Computed values

[hybrid DFT (HSE06)] Al2Sr2O5 in Ima2 (remark: without LO-TO splitting): maximum zone-center phonon frequency (no LO-TO splitting) = 874 1/cm